Computed values

We ran r²SCAN on an In_Zn-H_i pair in ZnSe (charge 0, C3v symmetry, local vibrational mode: the highest of 2, mainly a stretch of In-H) and found that its fraction of the mode's kinetic energy localized on the defect's H atom is 0.99 and its displacement angle θ relative to ⟨111⟩ (defect H) is 0 degrees.
We ran r²SCAN on a P_Se-Re_W pair in 2H-WSe2 (2H polytype, at the measured lattice, charge 0, Cs symmetry, local vibrational mode: the highest of 3) and found that its fraction of the mode's kinetic energy localized on the defect's P atom is 0.88, its fraction of the mode's kinetic energy on a W atom 2.43 Å from the defect's P atom (larger fraction of 2 such atoms) is 0.04, its fraction of the mode's kinetic energy on a W atom 2.43 Å from the defect's P atom (smaller fraction of 2 such atoms) is 0.04, its fractional contribution to the mode kinetic energy from a Re neighbour 2.42 Å away from the P of the defect is 0.02 and its angle of the mode eigenvector to the crystallographic c axis at the defect's phosphorus atom is 5 degrees.